DFT results

Formula	System	Functional	Remark	Ge 3d5/2 binding energy (referenced to the vacuum level of the adsorbate-free surface, calibrated to one measured line) [eV]	XPS chemical shift of Ge 3d5/2 from the substrate component [eV]	Initial-state component of the Ge 3d5/2 binding energy shift with respect to the substrate line [eV]	Ge 3d5/2 final-state shift vs. the substrate line [eV]
clean (100) surface of germanium with p(2×2) ordering of buckled dimers	surface Ge atom (bonded to 3 Ge, and to C of the adsorbate; 0.5 Å below the adsorbate-free surface's top heavy atom) beside intact adsorbed hexafluoroacetylacetone (enol), surface coverage 0.78 nm⁻²	r2SCAN ΔSCF on r2SCAN+rVV10 geometries	its lab check passed, but had no case like this; a 3p hole stands in for the 3d one	33.79	-0.01	-0.15	0.14